Sn4Si3GeSe12 [P1] by DFT (LDA) (remark: doubtful: it includes the strain energy of another functional's geometry) -> energy relative to the composition-weighted average of SnGeSe3 and SnSiSe3 in their P21/c forms -1.762 meV/atom